HSE gives a molybdenum-for-aluminum substitution in B3 AlSb a shortest Mo–Sb separation, defect charge +1 of 2.68 Å, a molybdenum displacement from the lattice site in the +1 charge state of 0.12 Å, a shortest Mo–Sb separation, defect charge 0 of 2.70 Å, a molybdenum displacement from the lattice site in the 0 charge state of 0.08 Å, a shortest Mo–Sb separation, defect charge -1 of 2.71 Å and a molybdenum displacement from the lattice site in the -1 charge state of 0.01 Å.